Simulation summary

| compound | case | method | remark | energy of the transition state relative to the gas-phase reactant [eV] |
|---|---|---|---|---|
| transfer of one hydrogen atom from CH₃CH(CH₃)OH* to the surface, leaving CH₃CH(CH₂)OH*, on Ru(0001) initially covered with 1.9 Cp rings/nm² | 1.59 nm² cell | RPBE//rev-vdW-DF2 | any barrier to entering the layer is left out | 1.34 |
| the reaction NH3* → NH2* + H* on Mo(110) precovered with 6.2 I per nm² | 1.12 nm² cell | r2SCAN+rVV10//rev-vdW-DF2 | the same calculation in rev-vdW-DF2 missed its lab check on clean surfaces' barriers; any barrier to entering the layer is left out | 0.09 |